Computed values

Ti₂V₃Al (Amm2, orthorhombic) by r2SCAN meta-GGA -> mean distance from Ti to its 8 nearest neighbours 2.711 Å
Hf₂Ti₂Mn₃Ir (Pmmm, orthorhombic) by DFT (PBEsol) -> mean distance from Ti to its 8 nearest neighbours 2.659 Å